Q: What does r2SCAN-D4/SMD//B3LYP-D4 with 12 explicit outer waters give for the reaction of [In(H2O)6]³⁺ with NH2OH in water to yield [In(NH2OH)(H2O)5]³⁺ and H2O (ligand, in any protonation state: hydroxylamine) (remark: the same calculation in ωB97M-V/SMD missed its lab check; the method's mean absolute error on like measurements is 1.9 log units)?
A: The decadic logarithm of the complexation constant at 25 °C is 3.9.